formula & method & breaking Co-H bond distance at the TS [Å] & modulus of the imaginary harmonic frequency of the transition structure on a rigid slab [cm-1] & net QTAIM charge on the adsorbate in the transition state [e] & ΔZPE‡ (forward) [eV] \\
\hline
surface dissociation step CoH(PF₃)* + * → Co(PF₃)* + H* on Co/Si-terminated CoSi₂(110) & rev-vdW-DF2 & 2.08 & 382 & -0.48 & -0.03 \\